Calculated properties

Formula, System, Functional, Remark, "Hole-capture cross section of the 0 charge state at 300 K, direct multiphonon process [cm²]"
low quartz (SiO2), "Sn–S defect pair (Sn(Si)–S(O)), net spin 1 μB at charge +1 and 0 μB at charge 0", DD-r²SCAN + one-dimensional multiphonon theory with HSE06 coupling, "depends on where the coupling is taken; such values missed their lab check badly, and real capture can be far faster", 3.9e-21